Simulation summary

r²SCAN+rVV10 predicts that the band of the antisymmetric Si-C stretch of C bonded to four Si (the higher in wavenumber of 2 such; one mode per cell) at the reacting site after the step Si2H6(g) → Si2H5* + H* (at the two atoms of one dimer (bare Si and bare C)) on clean Si(001)-2×1 (2.4 nm² cell) (remark: the product may have lower forms) has an average length of the stretching bonds of 1.950 angstrom and a Cartesian force constant of the bonded pair projected onto the bond axis of 7.8 eV/Å².

r²SCAN+rVV10 gives the band of the Si-O stretch of OH bonded to Si (mixed with the bend of OH bonded to Si; motion of the slab's own bonds; the lower in wavenumber of 2 such; 2 modes per cell) at the reacting site before the step O-MoOCl3* + NH3 → O-MoOCl2(NH2)* + HCl (earlier: MoOCl4 binds at O-H and loses Cl as HCl) on alpha-cristobalite SiO2 (101) surface carrying 4.9 × 10¹⁴ single silanols/cm² (1.6 nm² cell) an average length of the stretching bonds of 1.632 angstrom and a Cartesian force constant of the bonded pair projected onto the bond axis of 25.7 eV/Å².